Simulation summary

compound, method, remark, stretched Al-C bond length in the TS geometry (bond breaking) [Å], "dTS(C-Cu), forming bond [Å]", "imaginary frequency of the transition state (magnitude, rigid slab) [cm⁻¹]", Bader charge on the adsorbate in the transition state (net) [e], ZPE(TS) − ZPE(reactant state) [eV]
"Al(CH₃)₂Cl₂* + Cu* ⟶ Al(CH₃)Cl₂* + Cu(CH₃)* on the mixed Al-Cu termination of the η2 phase of CuAl, (001) with axes b < c < a", rev-vdW-DF2, "the saddle is only one stage's, and another may be higher; DFT didn't follow the whole path", 2.26, 2.03, 48, -1.37, -0.01